Simulation summary

We ran DFT (r2SCAN) on a Ga atom (neighbours O at 1.89 and 1.92 Å; H at 1.58 Å; nearest metal Ga at 3.03 Å; 1.2 Å from the defect) with the most spin in its sphere at an O vacancy with one H 2.1 Å away (charge 0; as H on metal; the missing O was bonded to 2 Ga; the metals nearest to the vacant site are Ga at 1.2 Å, Ga at 2.2 Å, Ga at 3.2 Å, Ga at 3.5 Å and Ga at 3.5 Å) in amorphous Ga2O3 (remark: a learned potential made the glass; this form is never the stable one in HSE06) and found that its s-projected atomic spin population (PAW sphere) is 0.078 electrons, its on-site p spin magnetisation within the PAW radius is 0.153 electrons and its net spin of d character in the atom's projector augmented-wave sphere is 0.006 electrons.
We ran LAK on r2SCAN geometries on a Ga atom (neighbours O at 1.79, 1.87 and 1.96 Å; nearest metal Zn at 2.92 Å; 3.05 Å from the defect) with the most spin in its sphere at an O vacancy holding one H (charge 0; as H on metal; the missing O was bonded to 3 In and 1 Zn; nearest metals Zn at 1.8 Å, In at 2.2 Å, In at 2.4 Å, In at 2.6 Å and Zn at 3.0 Å) in InGaZnO4 in the amorphous phase (remark: a learned potential made the glass; it may ionize in a larger cell; this form is never the stable one in HSE06) and found that its s-projected atomic spin population (PAW sphere) is 0.138 electrons, its on-site p spin magnetisation within the PAW radius is 0.110 electrons and its net spin of d character in the atom's projector augmented-wave sphere is 0.004 electrons.
When a Ga atom (neighbours O at 1.77, 1.82 and 1.92 Å; nearest metal In at 2.65 Å; 3.15 Å from the defect) with the most spin in its sphere at an O vacancy holding one H (charge 0; as H on metal; the missing O was bonded to 1 In and 2 Zn; nearest metals Zn at 1.7 Å, Zn at 2.0 Å, In at 2.3 Å, Zn at 3.0 Å and Zn at 3.1 Å) in amorphous In-Ga-Zn oxide (In:Ga:Zn = 1:1:2) is calculated with LAK on r2SCAN geometries (remark: a learned potential made the glass; this form is never the stable one in HSE06), the s-projected atomic spin population (PAW sphere) is 0.070 electrons, the on-site p spin magnetisation within the PAW radius is 0.106 electrons and the net spin of d character in the atom's projector augmented-wave sphere is 0.014 electrons.
We ran HSE06 on r2SCAN geometries on an H atom (neighbours Ga at 1.58 Å (which has 3 O), In at 2.23 Å (4 O); nearest O at 2.29 and 2.47 Å) at an O vacancy with one H 3.0 Å away (charge 0; as H on metal; the missing O was bonded to 2 In, 1 Ga and 1 Zn; the metals nearest to the vacant site are In at 2.0 Å, In at 2.1 Å, In at 2.5 Å, Zn at 2.6 Å and Ga at 3.2 Å) in amorphous In-Ga-Zn oxide (In:Ga:Zn = 3:1:1) (remark: a learned potential made the glass; this form is never the stable one in HSE06) and found that its s-projected atomic spin population (PAW sphere) is 0.011 electrons.
When an O atom (neighbours Zn at 1.89 Å (which has 3 O), Zn at 1.99 Å (4 O), In at 2.22 Å (4 O), In at 2.35 Å (6 O); 2.11 Å from the defect) at an O vacancy with one H 3.6 Å away (charge 0; as H on metal; the missing O was bonded to 2 In and 2 Zn; the metals nearest to the vacant site are In at 1.9 Å, In at 2.2 Å, Zn at 2.3 Å, Zn at 2.5 Å and In at 3.5 Å) in amorphous 1:1:4 indium-gallium-zinc oxide is calculated with LAK on r2SCAN geometries (remark: a learned potential made the glass; it may ionize in a larger cell; this form is never the stable one in HSE06), the s-projected atomic spin population (PAW sphere) is 0.005 electrons and the on-site p spin magnetisation within the PAW radius is 0.066 electrons.
We ran DFT (r2SCAN) on an In atom (neighbours O at 2.13, 2.17, 2.19, 2.29, 2.35 and 2.44 Å; nearest metal Zn at 3.07 Å; 3.6 Å from the defect) at an O vacancy holding one H (charge 0; as H on metal; the missing O was bonded to 1 In, 1 Ga and 2 Zn; nearest metals Zn at 1.8 Å, Ga at 1.9 Å, Zn at 2.1 Å, In at 2.6 Å and Zn at 3.3 Å) in amorphous 4:2:3 indium-gallium-zinc oxide (remark: a learned potential made the glass; it may ionize in a larger cell; this form is never the stable one in HSE06) and found that its s-projected atomic spin population (PAW sphere) is 0.007 electrons, its on-site p spin magnetisation within the PAW radius is 0.000 electrons and its net spin of d character in the atom's projector augmented-wave sphere is 0.000 electrons.
We ran HSE06 on r2SCAN geometries on a Zn atom (neighbours O at 1.92, 1.95 and 2.00 Å; H at 1.64 Å; nearest metal Zn at 2.73 Å; 1.64 Å from the defect) at an O vacancy holding one H (charge 0; as H on metal; the missing O was bonded to 1 In and 3 Zn; nearest metals Zn at 1.8 Å, Zn at 2.3 Å, Zn at 2.3 Å, In at 3.1 Å and Zn at 3.6 Å) in amorphous 2:1:2 indium-gallium-zinc oxide (remark: a learned potential made the glass; this form is never the stable one in HSE06) and found that its s-projected atomic spin population (PAW sphere) is 0.005 electrons, its on-site p spin magnetisation within the PAW radius is 0.006 electrons and its net spin of d character in the atom's projector augmented-wave sphere is 0.004 electrons.
We ran HSE06 on r2SCAN geometries on an In atom (neighbours O at 2.05, 2.09, 2.11, 2.15 and 2.24 Å; nearest metal Ga at 2.95 Å; 2.57 Å from the defect) at an O vacancy with one H 3.0 Å away (charge 0; as H on metal; the missing O was bonded to 2 In, 1 Ga and 1 Zn; the metals nearest to the vacant site are In at 1.9 Å, In at 2.0 Å, In at 2.6 Å, In at 2.9 Å and In at 3.4 Å) in amorphous In-Ga-Zn oxide (In:Ga:Zn = 2:3:1) (remark: a learned potential made the glass; the structure isn't a minimum in HSE06; this form is never the stable one in HSE06) and found that its s-projected atomic spin population (PAW sphere) is 0.001 electrons, its on-site p spin magnetisation within the PAW radius is -0.001 electrons and its net spin of d character in the atom's projector augmented-wave sphere is 0.001 electrons.
We ran HSE06 on r2SCAN geometries on a Ga atom (neighbours O at 1.84, 1.87 and 1.89 Å; nearest metal Zn at 2.57 Å; 2.09 Å from the defect) with the most spin in its sphere at an O vacancy (charge +1; the missing O was bonded to 2 Ga and 1 Zn; nearest metals Zn at 1.4 Å, Ga at 2.1 Å, Ga at 2.5 Å, Ga at 2.7 Å and Ga at 3.3 Å) in amorphous Ga-Zn oxide (Ga:Zn = 1:2) (remark: a learned potential made the glass; this form is never the stable one in HSE06) and found that its s-projected atomic spin population (PAW sphere) is 0.104 electrons, its on-site p spin magnetisation within the PAW radius is 0.126 electrons and its net spin of d character in the atom's projector augmented-wave sphere is 0.008 electrons.
We ran LAK on r2SCAN geometries on an In atom (neighbours O at 2.08, 2.10, 2.18 and 2.35 Å; H at 1.78 Å; nearest metal Zn at 3.07 Å; 1.78 Å from the defect) at an O vacancy with one H 2.7 Å away (charge 0; as H on metal; the missing O was bonded to 2 In and 2 Zn; the metals nearest to the vacant site are In at 2.0 Å, Zn at 2.0 Å, In at 2.2 Å, Zn at 2.7 Å and Ga at 3.6 Å) in amorphous 5:1:6 indium-gallium-zinc oxide (remark: a learned potential made the glass; this form is never the stable one in HSE06) and found that its s-projected atomic spin population (PAW sphere) is -0.005 electrons, its on-site p spin magnetisation within the PAW radius is 0.003 electrons and its net spin of d character in the atom's projector augmented-wave sphere is 0.008 electrons.
When an In atom (neighbours O at 2.09, 2.16 and 2.18 Å; H at 1.87 Å; nearest metal In at 3.26 Å; 1.87 Å from the defect) at an O vacancy with one H 3.3 Å away (charge 0; as H on metal; the missing O was bonded to 1 In and 2 Zn; the metals nearest to the vacant site are In at 2.0 Å, In at 2.0 Å, In at 2.6 Å, In at 2.7 Å and In at 3.8 Å) in amorphous indium-zinc oxide (2:1 In:Zn) is calculated with HSE06 on r2SCAN geometries (remark: a learned potential made the glass; it may ionize in a larger cell; this form is never the stable one in HSE06), the s-projected atomic spin population (PAW sphere) is 0.050 electrons, the on-site p spin magnetisation within the PAW radius is 0.040 electrons and the net spin of d character in the atom's projector augmented-wave sphere is 0.010 electrons.
We ran LAK on r2SCAN geometries on an H atom (neighbours Ga at 1.64 Å (which has 3 O), In at 2.20 Å (5 O); nearest O at 2.59 and 2.75 Å) at an O vacancy holding one H (charge 0; as H on metal; the missing O was bonded to 1 In and 2 Ga; nearest metals Ga at 1.7 Å, Ga at 1.9 Å, In at 2.4 Å, Ga at 3.4 Å and Zn at 3.5 Å) in amorphous 1:4:1 indium-gallium-zinc oxide (remark: a learned potential made the glass; it may ionize in a larger cell; this form is never the stable one in HSE06) and found that its s-projected atomic spin population (PAW sphere) is 0.026 electrons.
We ran LAK on r2SCAN geometries on an H atom (neighbours Ga at 1.58 Å (which has 3 O), Ga at 1.99 Å (3 O); nearest O at 2.66 and 2.67 Å) at an O vacancy holding one H (charge 0; as H on metal; the missing O was bonded to 2 Ga and 1 Zn; nearest metals Ga at 1.7 Å, Ga at 1.9 Å, Zn at 2.6 Å, Ga at 3.0 Å and Ga at 3.2 Å) in amorphous 1:2:1 indium-gallium-zinc oxide (remark: a learned potential made the glass; it may ionize in a larger cell; this form is never the stable one in HSE06) and found that its s-projected atomic spin population (PAW sphere) is 0.004 electrons.
We ran DFT (r2SCAN) on an O atom (neighbours Ga at 1.91 Å (which has 4 O), In at 2.15 Å (4 O), In at 2.15 Å (6 O), Zn at 2.18 Å (5 O); 3.19 Å from the defect) at an O vacancy with one H 3.1 Å away (charge 0; as H on metal; the missing O was bonded to 2 In and 2 Ga; the metals nearest to the vacant site are Zn at 2.2 Å, In at 2.2 Å, In at 2.3 Å, In at 2.5 Å and Ga at 3.6 Å) in amorphous In-Ga-Zn oxide (In:Ga:Zn = 3:2:1) (remark: a learned potential made the glass; it may ionize in a larger cell; this form is never the stable one in HSE06) and found that its s-projected atomic spin population (PAW sphere) is 0.007 electrons and its on-site p spin magnetisation within the PAW radius is 0.034 electrons.
We ran DFT (r2SCAN) on a Ga atom (neighbours O at 1.85, 1.85, 1.87, 2.02 and 2.35 Å; nearest metal Ga at 2.76 Å; 4.1 Å from the defect) at an O vacancy with one H 2.1 Å away (charge 0; as H on metal; the missing O was bonded to 3 Ga; the metals nearest to the vacant site are Ga at 1.7 Å, Ga at 2.2 Å, Ga at 2.4 Å, Ga at 3.2 Å and Ga at 3.4 Å) in amorphous indium-gallium oxide (1:5 In:Ga) (remark: a learned potential made the glass; this form is never the stable one in HSE06) and found that its s-projected atomic spin population (PAW sphere) is 0.003 electrons, its on-site p spin magnetisation within the PAW radius is 0.002 electrons and its net spin of d character in the atom's projector augmented-wave sphere is 0.000 electrons.
When an H atom (neighbours Zn at 1.67 Å (which has 3 O), In at 2.22 Å (4 O); nearest O at 2.82 and 2.96 Å) at an O vacancy holding one H (charge 0; as H on metal; the missing O was bonded to 2 In and 1 Zn; nearest metals Zn at 2.0 Å, In at 2.1 Å, In at 2.6 Å, Zn at 2.8 Å and Zn at 3.0 Å) in amorphous In-Zn oxide (In:Zn = 1:5) is calculated with DFT (r2SCAN) (remark: a learned potential made the glass; it may ionize in a larger cell; this form is never the stable one in HSE06), the s-projected atomic spin population (PAW sphere) is 0.034 electrons.